{"compound": "Sn2Si3", "space_group": "Imm2", "system": "-0.5% biaxial strain in the (100) plane", "method": "LDA", "D(E) averaged from about 0.2 eV below to about 0.2 eV above EF [states/eV per atom]": 0.042, "strain energy per atom [meV atom⁻¹]": 0.494, "average in-plane normal stress (+ tensile, − compressive) [GPa]": -0.729}
{"compound": "HfZrTiN3", "space_group": "No. 156", "system": "-0.5% uniaxial strain parallel to [0001]", "method": "PBE", "D(E) averaged from about 0.2 eV below to about 0.2 eV above EF [states/eV per atom]": 0.352, "strain energy per atom [meV atom⁻¹]": 0.260, "σ_uniaxial (tensile > 0) [GPa]": -1.591}
{"compound": "ReTiS2Se2", "space_group": "P3m1", "system": "at 1.5 GPa", "method": "PBE+D3(BJ)", "D(E) averaged from about 0.2 eV below to about 0.2 eV above EF [states/eV per atom]": 0.762}
{"compound": "TiMoN", "space_group": "Imma", "system": "+0.5% uniaxial strain along [010]", "method": "PBEsol", "D(E) averaged from about 0.2 eV below to about 0.2 eV above EF [states/eV per atom]": 0.606, "strain energy per atom [meV atom⁻¹]": 0.367, "σ_uniaxial (tensile > 0) [GPa]": 2.027}